First-principles data

bare Si(100) with tilted surface dimers in a p(2×2) arrangement, etch step CH3Cl(g) → CH3 (on 1 Si) + Cl (on 1 Si) (CH3Cl breaking its C-Cl bond), 1.18 nm² slab cell by transition-state theory on rev-vdW-DF2//r2SCAN+rVV10 (remark: not checked against measurements) => log10 of the rate of passing over the activation barrier in s⁻¹ per available site, gas reactant at 1 Torr, 600 °C 4.6, log10 of the rate constant (s⁻¹) from the adsorbed state at 25 °C 10.8, log10 of the rate constant (s⁻¹) from the adsorbed state at 250 °C 11.6, log10 of the rate constant (s⁻¹) from the adsorbed state at 600 °C 12.1
hydroxylated α-cristobalite SiO2(101) with 4.9 single silanols per nm², reaction O-Hf(C5H5)(NMe2)(OH)* + H2O → O-Hf(C5H5)(OH)2* + HNMe2 (co-reactant's ligand exchange; following O-H* + HfCp(NMe2)3 → O-Hf(C5H5)(NMe2)2* + HNMe2 and then O-Hf(C5H5)(NMe2)2* + H2O → O-Hf(C5H5)(NMe2)(OH)* + HNMe2; the grafted Hf is bonded to one O of the surface), in-plane supercell area 1.63 nm² by transition-state theory on rev-vdW-DF2//r2SCAN+rVV10 (remark: r2SCAN+rVV10 missed its lab check on barriers) => log10 of the gas-surface reaction rate in s⁻¹ per free site at a reactant gas pressure of 1 Torr and 100 °C 5.0, log10 of the gas-surface reaction rate in s⁻¹ per free site at a reactant gas pressure of 1 Torr and 200 °C 4.0, log10 of the gas-surface reaction rate in s⁻¹ per free site at a reactant gas pressure of 1 Torr and 300 °C 3.3, log10 of the gas-surface reaction rate in s⁻¹ per free site at a reactant gas pressure of 1 Torr and 400 °C 2.9, log10 of the rate constant in s⁻¹ from the adsorbed state at 100 °C 7.7, log10 of the rate constant in s⁻¹ from the adsorbed state at 200 °C 8.4